When Cu4CrSe5 (R-3m, #166) is calculated with r²SCAN+rVV10 (remark: the magnetic order is undecided), the net magnetization is 0.29 μB/atom.
We ran vdW-DF3-opt2 on AgCuSb2Te2S2 (Pm, #6) and found that its net magnetization is 0.00 μB/atom.
We ran DFT (r2SCAN) on Co2Ru5 (Cmcm) (remark: the magnetic order is undecided) and found that its net magnetization is 0.55 μB/atom.
We ran DFT (r2SCAN) on GeNbO (P2_1, #4) and found that its net magnetization is 0.00 μB/atom.
We ran DFT (r2SCAN) on Fe2Ni4H (Cmmm, #65) and found that its net magnetization is 1.21 μB/atom.
We ran hybrid DFT (HSE06) on BaAcGe3 (Fmmm, #69) and found that its net magnetization is 0.00 μB/atom.
We ran r²SCAN+rVV10 on MnGeS3 (P2_1/m, #11) (remark: the magnetic order is undecided) and found that its net magnetization is 0.67 μB/atom.
When Ta2NbMn3 (P-3m1, #164) is calculated with DFT (r2SCAN), the net magnetization is 0.00 μB/atom.
We ran DFT (r2SCAN) on In8C (Pmma, #51) and found that its net magnetization is 0.00 μB/atom.
When TaV3Al12 (P4_2/mnm, #136) is calculated with DFT-PBEsol, the net magnetization is 0.00 μB/atom.
When GdIn3O6 (Ia-3, #206) is calculated with DFT (r2SCAN) (remark: the magnetic order is undecided), the net magnetization is 0.70 μB/atom.
We ran r²SCAN+rVV10 on Cu3SiTe (P2/c) and found that its net magnetization is 0.00 μB/atom.
We ran r²SCAN+rVV10 on AuTiS2 (R-3m, #166) and found that its net magnetization is 0.00 μB/atom.
When Hf2GeO2 (P6_3/mmc, #194) is calculated with DFT (r2SCAN), the net magnetization is 0.00 μB/atom.
When Mn2Sn (P63/mmc) is calculated with DFT (r2SCAN), the net magnetization is 0.00 μB/atom. In experiments on Mn2Sn (P63/mmc), the saturation moment per atom is 0.9 μB.
We ran r²SCAN+rVV10 on MgZn2Be2Te5 (P3m1, #156) and found that its net magnetization is 0.00 μB/atom.